First-principles data

tetragonal Pb3SnSeTe3 in No. 123, (001) biaxial strain, ε∥ = +3%, ε⊥ = 0; HISS+SOC; calculated Eg (direct): 0.312 eV; strain energy: 21.77 meV per atom; avg. in-plane stress (+ = tension): 3.247 GPa